| compound | space group | case | functional | result |
|---|---|---|---|---|
| AuPt2(110) surface | I4/mmm, no. 139 | 7.9 Å film | BEEF-vdW | DOS within ~0.2 eV of EF 1.263 states/eV per atom |
| Ni2PtCo2 | - | slab model of the (110) surface, about 7 Å thick (on the ordered crystal's own axes), with Al for the outermost Pt | r²SCAN | DOS within ~0.2 eV of EF 0.815 states/eV per atom; DOS spin polarization near EF -62.76 %; maximum atom-resolved spin moment 2.096 μB |